compound  case  theory  remark  potential jump when doped with 10×10¹³ h⁺/cm² [mV]  potential jump when doped with 3×10¹³ h⁺/cm² [mV]  potential jump when doped with 1×10¹³ h⁺/cm² [mV]  potential jump at n = p = 0 [mV]  potential step ΔV at 1×10¹³ cm⁻² electron doping [mV]  potential step ΔV at 3×10¹³ cm⁻² electron doping [mV]
CuInP2S6-type monolayer of CuInP2Se6 in its polar form  the polar form is taken with its dipole pointing up, doped by two symmetric gates, carriers at 300 K, atoms held fixed, steps are vacuum above minus below, each extrapolated to the plane midway between the outermost atoms  DFT (LDA)  not checked against measurements  343.9  335.8  321.9  311.9  312.3  313.4